scalar-relativistic r2SCAN gives an isolated pair of neutral F and Ir atoms (lowest electronic state found, positive if the Ir end is positive) an electric dipole moment at an internuclear distance of 0.2 Å of 0.82 D, an electric dipole moment at an internuclear distance of 0.25 Å of 0.37 D, an electric dipole moment at an internuclear distance of 0.3 Å of 1.37 D, an electric dipole moment at an internuclear distance of 0.35 Å of 1.28 D, an electric dipole moment at an internuclear distance of 0.4 Å of 0.97 D and an electric dipole moment at an internuclear distance of 0.45 Å of 0.34 D.

HSE06 on r2SCAN+rVV10 geometries gives layered hexagonal phase of ZnO containing lithium at 8.33% and gallium at 8.33% of the cation sites, constrained to stay flat (relaxed lattice parameters and positions (zero stress), one Zn40Li4Ga4O48 SQS, no configurational averaging) (remark: not checked against measurements) a valence band edge relative to the wurtzite VBM, with levels aligned at the anions of -0.03 eV and a conduction band minimum relative to that of the wurtzite phase, anion-aligned of 0.10 eV.

PBEsol predicts that wurtzite AlN doped with 6.25% B on the cation sites (relaxed lattice parameters and positions (zero stress), one Al45B3N48 SQS, no configurational averaging) has a vL along c at constant D of 10.96 km s⁻¹.

harmonic transition-state theory on optB88-vdW//rev-vdW-DF2 gives the reaction ring-C6* → chain-C6* on Si-terminated IrSi(011) (axes b < a < c) (chain-C6: a chain of bare carbon atoms, ring-C6: a ring of bare carbon atoms) (remark: the same calculation in rev-vdW-DF2 missed its lab check on barriers) a log10(kf/s⁻¹) at 200 °C of 5.3, a log10(kf/s⁻¹) at 300 °C of 6.8, a log10(kf/s⁻¹) at 400 °C of 7.8 and a base-10 logarithm of the reverse reaction rate constant in s⁻¹ at 300 °C of 1.7.

r2SCAN+rVV10 gives P42/nmc tetragonal ZrO2 containing 6.25% titanium on the metal sites (+1% biaxial strain relative to the polar phase's (001) plane, lowest-energy orientation for this phase, one Zr30Ti2O64 SQS cell) (remark: the tetragonal cell is distorted, and is tetragonal only on average) a mean net Bader charge of Ti of 2.33 e, a mean net Bader charge of Zr of 2.69 e and a mean net Bader charge of O of -1.33 e.

PBEsol gives the coincidence interface of Cu(111) with β-Si3N4(0001) (near-coincidence 9:1 cell, rotated through 0°, Si3N4 layer under -0.3% and -0.3% in-plane strain) (remark: not checked against measurements; an idealized interface) a W_sep for cleavage within the Cu, interfacial Cu layer left on the interface of 2.78 J/m^2.

transition-state theory on optB88-vdW//r2SCAN+rVV10 gives the reaction [C4H10O3P]* + Ru(dmbd)(CO)3 → [C4H10O3P]Ru(dmbd)(CO)2* + CO (Ru(dmbd)(CO)3 = tricarbonyl(2,3-dimethylbutadiene)ruthenium) at a full inhibitor layer of butylphosphonic acid (bound by BuPO3H2 + OH* → PC4H10O3* + H2O; 3.4 per nm²) on OH-terminated amorphous SiO2 (4.1 OH nm⁻²) (1.45 nm² periodic slab, gas held at 10 Pa) (remark: not checked against measurements; an unconfirmed saddle; one patch of a glass that a learned potential made; the slab has a lower form; with estimated vibrations) a base-10 logarithm of the per-site net rate in s⁻¹ at 150 °C, assuming no competing reactions of -8.1, a base-10 logarithm of the per-site net rate in s⁻¹ at 250 °C, assuming no competing reactions of -6.8 and a base-10 logarithm of the per-site net rate in s⁻¹ at 350 °C, assuming no competing reactions of -5.8.

HSE06 predicts that CsCl-type IrGa (at the r2SCAN equilibrium geometry) has a resistivity–mean free path product, constant-λ approximation of 20.9 ×10⁻¹⁶ Ω m².

ωB97M-V/SMD//B3LYP-D4 gives the aqueous cleavage of the Si-O bond of Si(OCH3)2(CH=CH2)-OCH3 by OH⁻ (plus 3 explicit H2O, etchant conc. 1 M, proceeding associatively) (remark: this method missed its lab check) an electronic energy of the reactant complex relative to the isolated reactants of -35.0 kJ mol⁻¹, a ΔE_elec of TS1 (Si-O formation) vs. separated reactants of 0.0 kJ mol⁻¹, an electronic energy of INT (adduct) relative to infinitely separated reactants of -61.3 kJ mol⁻¹, a relative electronic energy of transition state 2 (Si-O scission and H transfer, separated reactants as zero) of -28.5 kJ mol⁻¹ and an electronic energy ΔE of the product complex referenced to the free reactants of -87.6 kJ mol⁻¹.

r²SCAN predicts that S on O's site next to interstitial O in monoclinic HfO2 in P21/c (charge -2, on the O site with 3 Hf at 2.04 to 2.14 Å) (remark: such values missed their lab check, which had only other elements; the frozen core may make Hf's shifts 10 to 20% too large) has a Hf 4f initial-state CLS (binding-energy scale, perfect-crystal reference) of one atom at a distance of 1.9 Å from the defect centre of -0.58 eV, a Hf 4f initial-state CLS (binding-energy scale, perfect-crystal reference) of one atom at a distance of 2.0 Å from the defect centre of -0.38 eV, a Hf 4f initial-state CLS (binding-energy scale, perfect-crystal reference) of one atom at a distance of 2.5 Å from the defect centre of -0.34 eV, a Hf 4f initial-state CLS (binding-energy scale, perfect-crystal reference) of one atom at a distance of 3.3 Å from the defect centre of -0.19 eV and a Hf 4f initial-state CLS (binding-energy scale, perfect-crystal reference) of one atom at a distance of 3.7 Å from the defect centre of -0.28 eV.

PBEsol ΔSCF on r2SCAN+rVV10 geometries gives an F atom (in CHF2; bonded to C; one of 2 alike) of reacted CF2 (turned into CHF2 (with H from the slab, on Si)) on Si-face 4H-SiC(0001) with 1 ML of H in on-top sites (adsorption density 1.02 nm⁻²) (remark: other products may be lower) a F 1s BE (vs. E_vac of the adsorbate-free surface, one-point calibration to experiment) of 691.59 eV.

DLPNO-CCSD(T)/CBS//B3LYP-D4 plus ωB97M-V/SMD solvation predicts that the aqueous cleavage of the Si-Sb bond of SiH2(OH)-SbH2 (a cluster model of antimony-doped silicon) by HF (plus 3 explicit H2O, etchant conc. 1 M, proceeding associatively) (remark: this method missed its lab check; in ωB97M-V/SMD it lies below a neighboring minimum, so is no barrier from that side) has a ΔG of TS2 vs. separated reactants (Si–Sb cleavage, 25 °C) of 45.9 kJ mol⁻¹ and a Gibbs free energy of TS3 (H transfer) relative to the separated reactants at 25 °C of 32.9 kJ mol⁻¹.